DFT results

With r²SCAN+D3(BJ), we obtain for rhombohedral TiSnPtS₆ (R3, #146) (under 4 GPa pressure) a change in volume of -8.860 %.
With DFT (r2SCAN), we obtain for tetragonal InGaAl₂Sb₄ (P4̄m2, #115) (under 1 GPa pressure) a change in volume of -1.815 %.
Calculations on V3Mo2 (R-3m) (at 6 GPa) with DFT (r2SCAN) yield a change in volume of -2.517 %.
Calculations on trigonal In₃NPAs (P3m1, #156) (under 4 GPa pressure) with DFT (r2SCAN) yield a change in volume of -4.751 %.